Computed values

hybrid DFT (HSE06) gives half-Heusler ScPtSb (F$\bar{4}$3m) a computed E$_g$^dir of 1.489 eV.
DFT (r2SCAN) predicts that NaLiV$_2$S$_4$ (P$\bar{3}$m1) (lattice fixed to that of NaLiTa$_2$S$_4$) has a computed E$_g$^dir of 0.672 eV.
hybrid DFT (HSE06) predicts that ZnCd$_2$ (Fm$\bar{3}$m) (remark: doubtful) has a N(E) within ~0.2 eV of E$_F$ of 0.323 states/eV per atom and an avg. Fermi velocity v$_F$ of 14.10 10⁵ m/s.
hybrid DFT (HSE06) predicts that FrPb$_2$F$_5$ (I4/mmm) (remark: doubtful) has a CBM effective mass of 0.77 m₀.